Simulation summary

| Compound | Symmetry | Functional | Remark | Average volume per atom [Å³/atom] |
|---|---|---|---|---|
| tetragonal Hf$_2$NbAg | No. 123 | SevenNet-l3i5 (machine-learned potential) | doubtful: it relaxed to a cell whose proportions differ from the given one's by over 8% | 20.1 |
| Ti2MoCu | P4/mmm | PBEsol | - | 14.7 |
| orthorhombic MgTi$_4$N$_5$ | No. 71 | r²SCAN+rVV10 | - | 9.5 |
| tetragonal TaMo$_2$C$_2$ | No. 127 | r2SCAN | - | 11.4 |